First-principles data

With r²SCAN, we obtain for Y12Co35GaB24 (space group Cmmm, #65) (remark: the magnetic order is undecided) a largest atomic moment of 0.71 μB, a magnetisation of 0.05 T and a size of the spin polarisation at Fermi level of 1 %.